Simulation summary

PdNb2Te6 (space group C2/m), -4.5% uniaxial deformation along [010], cell otherwise fixed by DFT (r2SCAN) -> calculated electronic band gap 0.00 eV
Y3Ru2In (space group P4/mmm), +2% uniaxial strain parallel to [100] by DFT (PBEsol) -> cell volume per atom 21.3 Å^3/atom
TiPt2S2Se4 (space group Cm), applied [100]–[010] shear of +1.5% by HSE06+D3 -> calculated minimum vertical band gap 1.188 eV, strain-induced change in total energy 0.665 meV atom⁻¹, shearing stress 0.685 GPa
PdNi3Au3In3 (space group P3m1), -2.4% biaxial strain in the (0001) plane by SOGGA11 -> cell volume per atom 17.6 Å^3/atom
Li2FeBr5 (space group Cm) by DFT (r2SCAN) -> largest atomic spin magnetic moment 3.857 Bohr magnetons
LuIn3C3 (space group P63/mmc) by DFT (PBEsol) -> C33 187.7 GPa, C44 75.32 GPa, polycrystalline Poisson's ratio ν (Hill average) 0.233, longitudinal wave speed c_L in a polycrystal 5.242 km/s, v_t (polycrystal) 3.091 km/s, θ_D from the mean sound velocity 407.7 K
C8H6Se2 (space group P21/c) by rVV10 -> calculated minimum vertical band gap 2.323 eV
KUF6 (space group R-3) by DFT (r2SCAN) -> largest atomic spin magnetic moment 0.874 Bohr magnetons
Lu2Mo2C3 (space group C2/m), +1.5% (001) biaxial strain by OFR2 -> electronic DOS in a window of about ±0.2 eV centered on the Fermi energy 0.325 states/eV per atom
FeIn5 (space group I4/mcm) by DFT (PBEsol) -> v_t (polycrystal) 1.709 km/s, θ_D from the mean sound velocity 204.3 K
RbYBiH (space group R3m) by DFT (r2SCAN) -> cell volume per atom 37.6 Å^3/atom
Mg6SnAl (space group P4/mmm), fixed Mg6GaAl cell by HSEsol -> calculated electronic band gap 0.00 eV